First-principles data

Crystal	Space group	System	Theory	Remark	Result
Ga$_{3}$AgBa (100)	I4mm, tetragonal	t$_{film}$ = 9.0 Å	PBEsol	doubtful	mean density of states in a window of roughly ±0.2 eV centred on E$_{F}$ 0.627 states/eV per atom
CoGe$_{2}$ (101)	I4/mcm, tetragonal	t$_{film}$ = 9.4 Å	HSE06	-	mean density of states in a window of roughly ±0.2 eV centred on E$_{F}$ 0.379 states/eV per atom
ZnRhCa (010)	Pnma, orthorhombic	t$_{film}$ = 4.4 Å	LDA	-	mean density of states in a window of roughly ±0.2 eV centred on E$_{F}$ 0.473 states/eV per atom
NiMg$_{5}$ (101)	P4/mmm, tetragonal	t$_{film}$ = 9.0 Å	r2SCAN+rVV10	doubtful	mean density of states in a window of roughly ±0.2 eV centred on E$_{F}$ 0.468 states/eV per atom
Co$_{3}$FeSc$_{4}$	-	(100) thin film, approx. thickness: 9 Å, orientation: {110} (parent cubic basis)	r2SCAN	-	mean density of states in a window of roughly ±0.2 eV centred on E$_{F}$ 0.645 states/eV per atom; DOS spin polarization near E$_{F}$ -41.69 %; largest single-site spin moment (m$_{max}$) 2.409 Bohr magnetons
Ru$_{2}$WSi (110)	P4/mmm, tetragonal	t$_{film}$ = 4.0 Å	HSE06	-	mean density of states in a window of roughly ±0.2 eV centred on E$_{F}$ 0.826 states/eV per atom
Zn$_{2}$Ni$_{6}$Ge	-	(10$\bar{1}$0) thin film, film thickness ~12 Å, plane indexed on the ordered lattice	HISS	-	mean density of states in a window of roughly ±0.2 eV centred on E$_{F}$ 0.440 states/eV per atom
Ba3Ag4Sn2	C2/m	-	LDA	-	mean density of states in a window of roughly ±0.2 eV centred on E$_{F}$ 0.658 states/eV per atom
GaCuNb$_{4}$C$_{2}$	P$\bar{6}$m2, hexagonal	-	HSE06	-	mean density of states in a window of roughly ±0.2 eV centred on E$_{F}$ 0.325 states/eV per atom
InPt$_{3}$Rh	Cmcm, orthorhombic	-	rev-vdW-DF2	-	mean density of states in a window of roughly ±0.2 eV centred on E$_{F}$ 0.983 states/eV per atom
AgRu$_{5}$Y$_{6}$	-	(001) thin film, around 7 Å thick, {110} surface in the parent cubic setting, substitutional Fe on the outermost Ru sites	HSE06	-	mean density of states in a window of roughly ±0.2 eV centred on E$_{F}$ 0.534 states/eV per atom; DOS spin polarization near E$_{F}$ -16.72 %; largest single-site spin moment (m$_{max}$) 2.875 Bohr magnetons
AlGaZn$_{2}$Ca	-	(100) thin film, approximately 10 Å in thickness, {100}-oriented in the parent tetragonal frame, indium in place of the outermost aluminum	PBEsol	doubtful	mean density of states in a window of roughly ±0.2 eV centred on E$_{F}$ 0.397 states/eV per atom
NiCoScGe$_{2}$ (100)	I$\bar{4}$m2, tetragonal	t$_{film}$ = 7.6 Å	LDA	-	mean density of states in a window of roughly ±0.2 eV centred on E$_{F}$ 0.611 states/eV per atom; largest single-site spin moment (m$_{max}$) 0.001 Bohr magnetons
HfZrTa2Si2	-	(100) film, about 8 Å thick	HSE06	-	mean density of states in a window of roughly ±0.2 eV centred on E$_{F}$ 0.656 states/eV per atom
W$_{4}$V$_{5}$Ta (110)	P4/mmm, tetragonal	t$_{film}$ = 8.7 Å	r2SCAN+SOC	-	mean density of states in a window of roughly ±0.2 eV centred on E$_{F}$ 0.958 states/eV per atom
ZrRhAg2	I4/mmm	-	SG4	-	mean density of states in a window of roughly ±0.2 eV centred on E$_{F}$ 0.269 states/eV per atom; mean carrier speed at the Fermi energy 6.138 10⁵ m/s; isotropic shear modulus μ (Hill approximation) 59.64 GPa; E$_{VRH}$ 159.3 GPa; second-order elastic constant C$_{11}$ 226.3 GPa; second-order elastic constant C$_{12}$ 177.2 GPa
SnHf$_{4}$Ge (101)	P4/mcc, tetragonal	t$_{film}$ = 4.2 Å	optPBE-vdW	-	mean density of states in a window of roughly ±0.2 eV centred on E$_{F}$ 1.271 states/eV per atom
Co2PtAl3	-	(110) film, about 8 Å thick (on the ordered crystal's own axes), with Ga for the outermost Al	PBEsol	-	mean density of states in a window of roughly ±0.2 eV centred on E$_{F}$ 0.664 states/eV per atom; DOS spin polarization near E$_{F}$ -24.91 %; largest single-site spin moment (m$_{max}$) 0.787 Bohr magnetons
MnMoTa$_{2}$	P4/mmm, tetragonal	-	LDA (VWN)	-	mean density of states in a window of roughly ±0.2 eV centred on E$_{F}$ 0.690 states/eV per atom; mean carrier speed at the Fermi energy 4.533 10⁵ m/s
V3Mn2Al2	R-3m	(10-11) surface, 3.5 Å film	PBEsol	-	mean density of states in a window of roughly ±0.2 eV centred on E$_{F}$ 1.100 states/eV per atom; DOS spin polarization near E$_{F}$ 4.91 %; largest single-site spin moment (m$_{max}$) 3.505 Bohr magnetons
Pb$_{3}$Yb (111)	Pm$\bar{3}$m, cubic	t$_{film}$ = 5.6 Å	HSE06	doubtful	mean density of states in a window of roughly ±0.2 eV centred on E$_{F}$ 0.477 states/eV per atom
NiZnLaGe$_{2}$ (100)	I$\bar{4}$m2, tetragonal	t$_{film}$ = 8.3 Å	HSE06	-	mean density of states in a window of roughly ±0.2 eV centred on E$_{F}$ 0.386 states/eV per atom
Pd4Au3	-	(001) film, about 10 Å thick ({110} on the underlying cubic axes), with Ni for the outermost Pd	r2SCAN	-	mean density of states in a window of roughly ±0.2 eV centred on E$_{F}$ 0.611 states/eV per atom; DOS spin polarization near E$_{F}$ -53.48 %; largest single-site spin moment (m$_{max}$) 1.059 Bohr magnetons
Hf$_{4}$NO (001)	P2$_{1}$/c, monoclinic	t$_{film}$ = 14.0 Å	mBEEF	-	mean density of states in a window of roughly ±0.2 eV centred on E$_{F}$ 0.749 states/eV per atom